DFT results

K4Pa3NpN8 [R-3m] by r²SCAN => hole eff. mass (ab plane) 5.5 m₀, hole effective mass along [001] 26 m₀
barium zinc oxysulfide [#156] by r²SCAN => hole eff. mass (ab plane) 1.2 m₀, hole effective mass along [001] 0.93 m₀
YScSeS [#160] by r²SCAN => plasma energy 1.30 eV, RMS Fermi velocity 3.16 ×10⁵ m/s, λ × ρ$_0$ 96.7 ×10⁻¹⁶ Ω m², smallest intraband plasma frequency 1.06 eV, maximum Drude plasma frequency 1.40 eV, figure of merit ρλ along the optimal transport axis 82.2 ×10⁻¹⁶ Ω m²
Fr$_2$NpO$_3$ [#36] by r2SCAN+U => depth of the other spin channel's band edge below the valence band maximum 1.85 eV, onset of opposite-spin states above the bottom of the conduction band 0.06 eV
YCuSeS [#156] by r²SCAN => 4d orbital population per Y atom (occupied states) 1.8, 3d orbital population per Cu atom (occupied states) 9.8, centroid of the occupied Cu 3d PDOS (E$_{VBM}$ = 0) -1.99 eV, 4p orbital population per Se atom (occupied states) 4.8, centroid of the occupied Se 4p PDOS (E$_{VBM}$ = 0) -3.68 eV, 3p orbital population per S atom (occupied states) 4.8
MgFeAlCr3O8 [P1] by r2SCAN+U => elastic tensor component C$_{44}$ 105 GPa, elastic tensor component C$_{55}$ 109 GPa, elastic tensor component C$_{66}$ 47.3 GPa, elastic tensor component C$_{14}$ -1.8 GPa, elastic tensor component C$_{15}$ -1.9 GPa, elastic tensor component C$_{16}$ 1.7 GPa
InBO$_2$ [#76] by r²SCAN => bulk/shear modulus ratio 1.57, speed of longitudinal sound waves 3.13 km s⁻¹, transverse wave speed c$_T$ 1.84 km s⁻¹, average sound velocity 2.04 km s⁻¹, Debye characteristic temperature 245 K, amorphous limit of the lattice thermal conductivity 0.62 W/m-K
CaLaIrCu [Amm2] by r²SCAN => average atomic basin volume of calcium from Bader analysis 14.8 Å³, average atomic basin volume of lanthanum from Bader analysis 23.6 Å³, average atomic basin volume of iridium from Bader analysis 31.2 Å³, average atomic basin volume of copper from Bader analysis 24.5 Å³